{"compound": "TaCl5 on O-terminated TiN(111), with 1 ML O in the next-layer N sites and 1/3 of the O atoms capped by H", "system": "non-dissociative adsorption, θ = 1.08 nm⁻²", "method": "r²SCAN+rVV10", "remark": "an idealized termination; a bond of the surface opens", "minimum Cl-Ti distance between adsorbate Cl and surface Ti [angstrom]": 2.40, "minimum Ta-H distance between adsorbate Ta and surface H [angstrom]": 1.80, "min. d(H···Cl), H-bond with surface O-H as the donor [angstrom]": 2.58, "maximum adsorption-induced Ta–Cl bond length change [angstrom]": 0.282}